Simulation summary

InP by PBEsol → bulk modulus B 67 GPa [expt.: bulk modulus 71.1 GPa (zincblende, 300 K, derived from measured elastic constants, ultrasonic wave velocity)]
Sc2SbP [P4/mmm] by PBEsol → bulk modulus B 85 GPa
VZn3 [Pm-3m, no. 221] by PET-OMAD-S (machine-learned potential) → bulk modulus B 132 GPa
MoTa2C3 [P-3m1] by PBEsol → bulk modulus B 348 GPa